Computed values

[hybrid DFT (HSE06)] barium gallium oxide (Ba3Ga2O6) in I4/mmm (remark: doubtful: it includes the strain energy of another functional's geometry): enthalpy of formation = -2.4 eV atom⁻¹
[DFT (r2SCAN)] tantalum niobium vanadium carbide (TaNb4VC3) in Cm: enthalpy of formation = -0.6 eV atom⁻¹
[optB88-vdW] Ti3Cu2Ga3 intermetallic in P-62m (remark: doubtful: it includes the strain energy of another functional's geometry): enthalpy of formation = -0.3 eV atom⁻¹
[DFT-PBEsol] potassium lanthanum hafnium oxide (KLaHf2O6) in Amm2: enthalpy of formation = -3.4 eV atom⁻¹
[DFT-PBEsol] Ir6Zn3Al2Ga intermetallic in Cmmm: enthalpy of formation = -0.5 eV atom⁻¹
[r2SCAN+rVV10] MnOBr in Pmmn: enthalpy of formation = -1.7 eV atom⁻¹
[hybrid DFT (HSE06)] potassium lead bromide (K2PbBr4) in C2/m: enthalpy of formation = -1.5 eV atom⁻¹
[DFT (LDA)] sodium thallium chloride (Na2TlCl5) in I4mm: enthalpy of formation = -1.4 eV atom⁻¹
[hybrid DFT (HSE06)] ordered ZnS0.25Se0.75 in Pmm2: enthalpy of formation = -0.9 eV atom⁻¹
[DFT-PBEsol] Al6VCrMn8 intermetallic in I4/mmm (remark: doubtful): enthalpy of formation = -0.2 eV atom⁻¹
[PET-OMat-S (machine-learned potential)] WV3S4Se2Te2 in P3m1 (remark: doubtful: it includes the strain energy of another functional's geometry): enthalpy of formation = -0.6 eV atom⁻¹
[AM05] strontium palladium sulfide (SrPdS) in I41md (remark: doubtful: it includes the strain energy of another functional's geometry): enthalpy of formation = -1.2 eV atom⁻¹
[DFT-PBEsol] Cu3AsS3Se in Ama2: enthalpy of formation = -0.2 eV atom⁻¹
[mBEEF] palladium platinum nickel silicide (PdPtNiSi3) in Pmm2: enthalpy of formation = -0.3 eV atom⁻¹
[DFT-PBEsol] RuCo5Cu2 in P-6m2: enthalpy of formation = 0.1 eV atom⁻¹
[DFT (r2SCAN)] Pt2Ni intermetallic in Cmcm: enthalpy of formation = -0.1 eV atom⁻¹